Computed values

[r2SCAN+rVV10] hydrogen-terminated Si(001)-2×1 surface, reaction BH3(g) + H* → BH2* + H2(g) (exchange with a surface group; the two bonds swap partners) at a surface Ge atom next to Si, slab model with a 2.36 nm² lateral cell: product-state bond length of the newly formed B–Ge bond = 1.96 Å
[r2SCAN+rVV10] 2×2 adatom structure of clean Ge(111), reaction BH3(g) → BH2* + H* (dissociative adsorption; BH2 goes to the Ge rest atom and H to the Ge adatom) at an adatom and the nearest rest atom (bare Ge and bare Ge), slab model with a 1.66 nm² lateral cell (remark: other bonds change too): product-state bond length of the newly formed B–Ge bond = 2.01 Å, product-state bond length of the newly formed H–Ge bond = 1.55 Å
[r2SCAN+rVV10] clean Ge(001) 2×1, reaction BH3(g) → BH2* + H* (dissociative adsorption; BH2 goes to the Ge atom and H to the Sn atom) at neighbouring atoms of two dimers in one row (bare Ge and bare Sn), slab model with a 2.56 nm² lateral cell: product-state bond length of the newly formed B–Ge bond = 1.98 Å, product-state bond length of the newly formed H–Sn bond = 1.73 Å